LiU3O8 (Amm2) by r2SCAN+U -> ΔE to next VB (same spin) 0.00 eV
monoclinic CrNaP2S6 (P21/c) by r²SCAN -> ΔE to next VB (same spin) 0.00 eV
monoclinic Sr2NiSe2O6Cl2 (P21/c) by r2SCAN+U -> ΔE to next VB (same spin) 0.00 eV
Sr2VF6 (P21/c) by r2SCAN+U -> ΔE to next VB (same spin) 0.00 eV
triclinic Co2LiRbBr8 (P-1) by r2SCAN+U+rVV10 -> ΔE to next VB (same spin) 0.00 eV
monoclinic Ra2BiCmO6 (C2/m) by r²SCAN -> ΔE to next VB (same spin) 0.24 eV
tetragonal In2Co2O7 (I41/amd) by r2SCAN+U -> ΔE to next VB (same spin) 0.07 eV
orthorhombic Mn2Co2MgO8 (Imm2) by r2SCAN+U -> ΔE to next VB (same spin) 0.06 eV